Computed values

(11-20)-oriented ordered W0.5Mo0.5N surface (P3m1), thickness t = 5.9 Å by DFT (PBE) => specific surface energy 1.2 J m⁻²